rev-vdW-DF2 predicts that HfZrSn$_6$S$_{16}$ in Cm has a mixing energy relative to ZrSn$_3$S$_8$ and HfSn$_3$S$_8$ in the P3m1 structure of 0.050 meV/atom.